DFT results

compound & case & functional & remark & result \\
\hline
an adlayer of RhCp on Rh(100) & 1.16 nm² cell & rev-vdW-DF2 & not checked against measurements & mean formation energy per adsorbate (0.9 per nm², against Rh(s), CH4(g) and H2(g)) 4.42 eV; mean formation energy per adsorbate (1.7 per nm², against Rh(s), CH4(g) and H2(g)) 4.46 eV; mean formation energy per adsorbate (2.6 per nm², against Rh(s), CH4(g) and H2(g)) 4.55 eV; mean formation energy per adsorbate (3.4 per nm², against Rh(s), CH4(g) and H2(g)) 4.56 eV \\
Al-terminated D023-ZrAl$_{3}$(110) slab with adsorbed atomic F & 1.47 nm² cell & optB88-vdW//rev-vdW-DF2 & not checked against measurements & mean formation energy per adsorbate (0.7 per nm², against F2(g)) -4.66 eV; mean formation energy per adsorbate (2.0 per nm², against F2(g)) -4.67 eV \\
F adlayer on the Al-terminated NiAl(100) surface & 1.0 nm² cell & optB88-vdW//rev-vdW-DF2 & not checked against measurements & mean formation energy per adsorbate (16.1 per nm², against F2(g)) -4.63 eV \\
adlayer of atomic F on Al/Cu-terminated θ-CuAl$_{2}$(101) & 1.41 nm² cell & optB88-vdW//rev-vdW-DF2 & not checked against measurements; the surface itself rearranges; at best metastable in rev-vdW-DF2; lies above a mixture of thinner and denser layers in rev-vdW-DF2 & mean formation energy per adsorbate (8.5 per nm², against F2(g)) -4.31 eV \\
CH$_{3}$C adsorbed on Ir(100) & 1.19 nm² cell & RPBE//rev-vdW-DF2 & - & mean formation energy per adsorbate (0.8 per nm², against CH4(g) and H2(g)) 1.32 eV; mean formation energy per adsorbate (3.4 per nm², against CH4(g) and H2(g)) 1.33 eV; mean formation energy per adsorbate (5.0 per nm², against CH4(g) and H2(g)) 1.47 eV; mean formation energy per adsorbate (6.7 per nm², against CH4(g) and H2(g)) 1.55 eV; mean formation energy per adsorbate (7.6 per nm², against CH4(g) and H2(g)) 1.74 eV; mean formation energy per adsorbate (8.4 per nm², against CH4(g) and H2(g)) 1.91 eV \\
an adlayer of CH3C on Al/Ru-terminated RuAl(110) & 1.01 nm² cell & r2SCAN+rVV10//rev-vdW-DF2 & not checked against measurements; a forced packing, past saturation; lies above a mixture of thinner and denser layers in rev-vdW-DF2; the slab's lower magnetic state isn't used & mean formation energy per adsorbate (10.9 per nm², against CH4(g) and H2(g)) 2.33 eV \\
an adlayer of atomic P on Al/Cu-terminated η2-CuAl(001) (axes b < c < a) & 1.23 nm² cell & rev-vdW-DF2 & not checked against measurements; the surface itself rearranges; lies above a mixture of thinner and denser layers in rev-vdW-DF2 & mean formation energy per adsorbate (7.3 per nm², against PH3(g) and H2(g)) -0.76 eV; mean formation energy per adsorbate (8.1 per nm², against PH3(g) and H2(g)) -0.67 eV \\